Task: estimate the DFT-HSE06 result for In₇As₆Sb [P1].
Answer: calculated largest energy gap near the Fermi level 0.264 eV and calculated highest occupied to lowest unoccupied eigenvalue gap 0.264 eV

Task: estimate the DFT (LDA) result for RuIr3 [P63/mmc].
Answer: calculated Eg 0.00 eV

Task: estimate the r2SCAN+rVV10 result for CrPt2Al [P4/mmm].
Answer: electronic density of states near the Fermi level (within about 0.4 eV) 0.457 states/eV per atom, spin polarization P close to the Fermi level 38.78 % and highest spin moment of any atom 3.478 Bohr magnetons

Q: What does DFT-HSE06 give for the neutral point defect V_Ta (site 1 of 2) in Ti₃Ta₂Nb₂Ru₇ [Pm] (28-atom supercell, elemental reference states) (remark: doubtful: it includes the strain energy of another functional's geometry)?
A: The defect formation enthalpy ΔHf is 2.72 eV.